Simulation summary

formula & symmetry & case & functional & remark & result \\
\hline
Si(CH3)(N(C(CH3)(NCH3))(CH3)) on Ru(0001) & - & - & rev-vdW-DF2 & - & smallest bond length between N of the adsorbate and Ru of the surface 2.15 Å; smallest bond length between C of the adsorbate and Ru of the surface 2.15 Å; smallest bond length between Si of the adsorbate and Ru of the surface 2.36 Å; length of the longest C-N bond within the adsorbed species 1.48 Å; C–C bond length in the adsorbate 1.52 Å; adsorbate N–Si bond length 1.86 Å \\
bare Cu(111) & - & reaction Hf(NMe2)4 → Hf(NMe2)3* + NMe2* (Hf(NMe2)4 = tetrakis(dimethylamido)hafnium) at a full inhibitor layer of pyrrole (bound by pyrrole → C4H4N* + ½ H2; 4.0 per nm²), 1.48 nm² cell & r²SCAN+rVV10 & the inhibitors move aside, over an unknown barrier & r‡(Hf–N) for the reacting atoms 3.25 Å; r‡(Hf–Cu) for the reacting atoms 4.40 Å; r‡(N–Cu) for the reacting atoms 1.98 Å \\
a-InGaO (In:Ga = 1:2) & - & In atom (neighbours O at 2.08, 2.14, 2.20, 2.30 and 2.57 Å; H at 1.77 Å; nearest metal Ga at 3.05 Å; 1.77 Å from the defect) at an O vacancy holding one H (charge -1; as H on metal; the missing O was bonded to 4 In; nearest metals In at 2.0 Å, In at 2.1 Å, In at 2.2 Å, In at 2.8 Å and Ga at 3.3 Å) & HSE06 ΔSCF on r²SCAN geometries & not checked against measurements; a learned potential made the glass; metals trap two of the electrons, and in HSE06 such forms are almost never as stable as charge +1; without the cell's charged background, about 0.2 eV higher per unit of positive charge & ΔE_B(In 3d) with respect to the pristine-film In average -0.38 eV \\
In-Ga-Zn oxide (amorphous, 5:1:6 metal atomic ratio) & - & O atom (bonded to 1 In, 1 Ga and 2 Zn at 1.88 to 2.53 Å), quenched, defect-free, sample ID 3 & r²SCAN & such values missed their lab check; a learned potential made the glass & ¹⁷O quadrupole coupling constant (C_Q) 3.28 MHz; quadrupolar asymmetry parameter η_Q 0.52 \\
low-density a-InGaZnO4 (ρ = 5.53 g/cm³) & - & In atom (bonded to 4 O; 3.29 Å from the defect) at an O vacancy (charge +2; the missing O was bonded to 3 In and 1 Zn; nearest metals In at 2.2 Å, In at 2.4 Å, In at 2.8 Å, In at 3.3 Å and Zn at 3.5 Å) & r²SCAN & such values missed their lab check, which had only other elements; a learned potential made the glass; includes a lasting rearrangement of the glass & ¹¹⁵In C_Q 288 MHz; quadrupolar asymmetry parameter η_Q 0.85 \\
CoCp(CO)2 adsorbed on Si(100)-(2×1), with one Cl on each dimer atom & - & non-dissociative adsorption, θ = 0.85 nm⁻² & r²SCAN+rVV10 & - & E_def,surf 0.00 eV; E_def(adsorbate) 0.00 eV; ΔE_int of the deformed adsorbate and slab -0.43 eV; nonlocal correlation contribution to the adsorption energy (dispersion) -0.30 eV \\
elementary step CO2* → CO* + O* on CO-precovered Ir(111) (5.8 CO/nm²) & - & slab area 1.03 × 10⁻¹⁴ cm² per cell & harmonic transition-state theory on optB88-vdW//rev-vdW-DF2 & the same calculation in rev-vdW-DF2 missed its lab check on clean surfaces' barriers & log10 of the forward rate coefficient in s⁻¹ at 200 °C 2.7; log10 of the forward rate coefficient in s⁻¹ at 300 °C 4.1; log10 of the forward rate coefficient in s⁻¹ at 400 °C 5.0; log10 k_b (s⁻¹ per site, unit coverages) at 300 °C 2.1; log10 of the unblocked reaction probability per gas-surface encounter at 300 °C (no blocking by the layer) -7.5 \\
zinc-blende indium arsenide & F-43m, #216 & Be replacing In (BeIn), q = -1, defect density 1×10²⁰ cm⁻³, RTA at 300 K, without phonon-carrier scattering & HSE06 (partly with r²SCAN force constants) + T-matrix and Boltzmann transport & the same calculation in r2SCAN missed its lab check on dopants that give free carriers; the defect's scattering is probably a little low & cut-off frequency below which phonon modes account for 50% of the lattice heat conduction 1.0 THz; phonon mean free path at 50% cumulative thermal conductivity 440 nm \\
glassy As2Se3 & - & reaction As-As + H2O → As-OH + H-As of one molecule with one As-As bond, at one 2.55 Å bond picked as typical, with the attacked As bonded to 2 Se and 1 As, and the leaving As to 2 Se and 1 As at angles of 101° and 103° to the bond & rev-vdW-DF2 on r²SCAN+rVV10 geometries & barely checked against measurements; a learned potential made the glass; probably about 0.2 eV too low, to judge by coupled cluster on molecules; the attacked bond doesn't fully break & transition-state energy relative to the gas-phase molecule and pristine glass 1.67 eV; transition-state energy above the molecule's lowest state beside the bond 2.28 eV \\
the reaction ZnF* + H* → Zn* + HF* on Mo(110) & - & - & r²SCAN+rVV10//rev-vdW-DF2 & the same calculation in rev-vdW-DF2 missed its lab check; probably too high; only an estimate, as no saddle converged & E_a relative to separately adsorbed reactants 1.76 eV \\
polar orthorhombic HfO2 (space group 29) with cation-site Er at 6.25% and compensating O vacancies on 1.56% of the O sublattice & - & film orientation (001), +2% biaxial strain, Hf30Er2O63 simulation cell, one quasi-random structure & r²SCAN+rVV10 & - & mean Z* of Er 3.89 e; mean Z* of Hf 5.16 e; mean Z* of O -2.58 e \\
an adlayer of Cp on Al/Rh-terminated RhAl(110) & - & 1.77 nm² cell & r²SCAN+rVV10//rev-vdW-DF2 & not checked against measurements; a forced packing, past saturation & mean formation energy per adsorbate at 4.5 per nm², against CH4(g) and H2(g) 6.32 eV \\